{"formula": "hydroxylated monoclinic HfO2(-111), with 2.3 terminal OH and 2.3 bridging OH per nm²", "case": "band of the antisymmetric Mo-O stretch of O bonded to Hf and Mo (2 modes per cell) at the reacting site before the step O-H* + O-MoO2Cl* → (O)2MoO2* + HCl (earlier: MoO2Cl2 binds at O-H and loses Cl as HCl), 1.3 nm² cell", "xc": "r2SCAN+rVV10", "remark": "not checked against measurements; other bonds also changed, which the equation doesn't show", "infrared intensity (per cell, field normal to the surface) [km/mol]": 43}
{"formula": "amorphous InGaZnO4 generated with a cooling rate of 3 K/ps", "case": "O atom (bonded to 3 In; 2.90 Å from the defect) at an O vacancy with one H 2.3 Å away (charge -1; as H on metal; the missing O was bonded to 2 In and 1 Ga; the metals nearest to the vacant site are Ga at 1.4 Å, In at 1.8 Å, In at 2.2 Å, Ga at 3.3 Å and Zn at 3.5 Å)", "xc": "HSE06 on r2SCAN geometries", "remark": "such values missed their lab check; a learned potential made the glass; metals trap two of the electrons, and in HSE06 such forms are almost never as stable as charge +1", "quadrupole coupling C_Q of ¹⁷O [MHz]": 5.08}
{"formula": "carbon", "sg": "Fd-3m, #227", "case": "N_i at the Lomer dislocation, Burgers vector 1/2⟨110⟩, line along ⟨110⟩, glide plane (001), core structure: 5/7 ring, one defect per 10.1 Å of line", "xc": "r²SCAN", "remark": "this method missed its lab check in Si; the crystal between the cell's cores is strongly sheared", "binding energy to the dislocation (positive if they attract, Fermi level 0.05 eV above the valence band) [eV]": 6.63, "binding energy to the dislocation (positive if they attract, Fermi level 3.5 eV above the valence band) [eV]": 8.65}
{"formula": "clean c-TaN(100) with a distorted structure", "case": "N atom (bonded to 2 C and Sn; N-C 1.45 Å, N-Sn 2.07 Å) of intact adsorbed Sn(NMe2)4, adsorption density 0.65 nm⁻²", "xc": "r2SCAN ΔSCF on r2SCAN+rVV10 geometries", "remark": "not checked against measurements; the thin slab distorts; the surface is metastable, as it has a lower form; the slab is probably too thin, so it may be 0.4 eV off; at best metastable, as a reacted form is lower; the hole is probably overscreened in this small cell; a charge-transfer final state, so the main line may lie higher", "core-level N 1s binding-energy shift (relative to N bonded to 2 C and Sn in gaseous Sn(NMe2)4, after adding the adsorbate-free surface's work function) [eV]": -1.21, "final-state (screening) part of the N 1s shift (relative to N bonded to 2 C and Sn in gaseous Sn(NMe2)4, after adding the adsorbate-free surface's work function) [eV]": -1.61}
{"formula": "amorphous Ga2O3", "case": "Ga atom (bonded to 4 O; 3.90 Å from the defect) at an O vacancy holding one H (charge +1; as H on metal; the missing O was bonded to 3 Ga; nearest metals Ga at 1.9 Å, Ga at 2.0 Å, Ga at 2.4 Å, Ga at 2.8 Å and Ga at 3.6 Å)", "xc": "HSE06 on r2SCAN geometries", "remark": "such values missed their lab check; a learned potential made the glass", "quadrupole coupling C_Q of ⁷¹Ga [MHz]": -11.4}
{"formula": "interstitial N atom in the subsurface layers of the Al/Rh-terminated RhAl(110) slab", "case": "1.3 N atoms/nm², lowest-energy site 2.15–4.3 Å below the surface", "xc": "rev-vdW-DF2", "height of N above the clean surface's top atoms [Å]": -3.20, "distance from N to the nearest Al [Å]": 1.82, "distance from N to the nearest Rh [Å]": 2.14, "Bader charge of N [e]": -1.60}
{"formula": "model 3 of the SiO2/Si(001) interface", "case": "Si dangling bond (backed by three Si, a centre of the Pb family) near the interface, 0.9 Å into the Si from interface 1, total charge 0, reaction: Si• + H2 → Si-H + H", "xc": "RPBE", "remark": "one path at one site in one model; the same calculation in HSE06 missed its lab check", "reaction energy from separated reactants to separated products [eV]": 1.31}
{"formula": "pristine iridium (111) substrate", "case": "surface Ir atom (bonded to 9 Ir, and to Cl and Nb of the adsorbate; 0.1 Å above the adsorbate-free surface's top heavy atom; one of 2 alike) beside intact adsorbed NbCl5, adsorption density 0.98 nm⁻²", "xc": "r2SCAN ΔSCF on r2SCAN+rVV10 geometries", "remark": "its lab check passed, but had no case like this", "core-level Ir 4f7/2 binding energy (from the Fermi level, calibrated to one measured line) [eV]": 60.56, "core-level Ir 4f7/2 binding-energy shift (relative to the substrate's own line) [eV]": -0.25, "initial-state part of the Ir 4f7/2 shift (relative to the substrate's own line) [eV]": -0.30, "final-state (screening) part of the Ir 4f7/2 shift (relative to the substrate's own line) [eV]": 0.05}